Computed values

## SnSSe (Pccm, No. 49)
PBEsol+D3(BJ) results
E_rel (reference: Ima2 ordering, 71% unlike pairs): 1.525 meV per atom